{"formula": "Cu2RhZr3", "sg": "Cmmm, orthorhombic", "xc": "r2SCAN", "remark": "metallic, and in good metals electrons carry most of the heat", "B/G ratio": 3.95, "speed of longitudinal sound waves [km/s]": 4.83, "transverse wave speed cT [km/s]": 2.10, "average speed of sound [km/s]": 2.37, "Debye temperature TD [K]": 273, "κ_min [W/(m·K)]": 0.75}
{"formula": "PtKRbSe2", "sg": "Imm2, orthorhombic", "xc": "r2SCAN+rVV10", "Se 4p orbital occupancy per atom": 4.8, "occupied Se 4p band center relative to the valence band maximum [eV]": -2.64}
{"formula": "Co4Mn3Ge", "sg": "I4/mmm, tetragonal", "xc": "r2SCAN", "position of the reflectivity dip [nm]": 720, "R at the reflectance dip [%]": 36}
{"formula": "Sn3Pd4ScSr2", "sg": "P-4m2, tetragonal", "case": "Mössbauer hyperfine parameters of 119Sn", "xc": "r2SCAN", "average isomer shift relative to CaSnO3 or SnO2 [mm/s]": 1.74}
{"formula": "BaLaNiNbO6", "sg": "P1", "xc": "r2SCAN+U", "conduction-band effective mass [mₑ]": 4.60}
{"formula": "FrTlMnCl4", "sg": "P21/m", "xc": "r2SCAN+U+rVV10", "paramagnetic Curie–Weiss temperature [K]": -4.3}
{"formula": "Sn2Ba2Ge", "sg": "C2/m, monoclinic", "xc": "r2SCAN", "imaginary part of the dielectric constant due to interband transitions at 3 eV": 14, "imaginary part of the dielectric constant due to interband transitions at 5 eV": 6.1}
{"formula": "In2Ag2Mg2Ba", "sg": "R-3m, rhombohedral", "xc": "r2SCAN", "dNN(Mg–Ag) [angstrom]": 2.83, "dNN(Ag–In) [angstrom]": 2.86, "dNN(Ba–In) [angstrom]": 3.62}
{"formula": "Be7Rh5", "sg": "Immm, orthorhombic", "xc": "r2SCAN", "average interband dielectric loss factor ε″ over the 800–2500 nm band": 28}
{"formula": "La2H2ICl3", "sg": "P3m1, trigonal", "xc": "r2SCAN+rVV10", "average volume of lanthanum atoms by Bader partitioning [Å3]": 20.1, "average volume of hydrogen atoms by Bader partitioning [Å3]": 8.5, "average volume of iodine atoms by Bader partitioning [Å3]": 42.9, "average volume of chlorine atoms by Bader partitioning [Å3]": 31.3}
{"formula": "Y5Ir4Pd", "sg": "P4/mmm", "xc": "r2SCAN", "elastic constant C11 [GPa]": 155, "elastic constant C12 [GPa]": 118, "elastic constant C13 [GPa]": 107, "elastic constant C33 [GPa]": 183, "elastic constant C44 [GPa]": 51.5, "elastic constant C66 [GPa]": 47.3}
{"formula": "Cu2KCs3Cl6", "sg": "P-3m1, trigonal", "xc": "r2SCAN+rVV10", "average volume per atom [Å³/atom]": 38.3}
{"formula": "Al2InPd3Y3", "sg": "Amm2, orthorhombic", "xc": "r2SCAN", "worst-axis resistivity scaling figure of merit ρ0 × λ [×10⁻¹⁶ Ω m²]": 19.1}
{"formula": "Cr3Sr5F19", "sg": "P1, triclinic", "xc": "r2SCAN+U", "elastic constant C24 [GPa]": -1.0, "elastic constant C25 [GPa]": -1.2, "elastic constant C26 [GPa]": -2.3, "elastic constant C34 [GPa]": 2.4, "elastic constant C35 [GPa]": 7.8, "elastic constant C36 [GPa]": 4.6}
{"formula": "Nb4Li2O11", "sg": "C2/c, monoclinic", "xc": "r2SCAN shifted to the HSE06 gap", "direct absorption onset at α = 1 μm⁻¹ [eV]": 4.38, "theoretical absorption edge offset above Eg [eV]": 0.25, "direct absorption onset at α = 10 μm⁻¹ [eV]": 4.55, "optical absorption coefficient for vertical transitions at a wavelength of 589 nm [per μm]": 0.00, "photovoltaic efficiency limit of a 0.5 μm film from direct optical transitions [%]": 0.0}
{"formula": "Hf2Fe3Ge", "sg": "R-3m", "xc": "r2SCAN", "shear modulus G [GPa]": 101, "E [GPa]": 250, "Poisson's ratio ν": 0.24, "ρ [g/cm^3]": 11.3, "inverse volume compressibility [GPa]": 157, "A^U": 0.20}